First-principles data

Calculations on monoclinic ordered In2S2Te0.5Se0.5 in No. 12 with HSE06 yield a volume of 26.0 Å^3/atom.
With r2SCAN+D3(BJ), we obtain for TiPtS3Se in P3m1 (-0.8% biaxial strain in the (0001) plane) a volume of 19.7 Å^3/atom.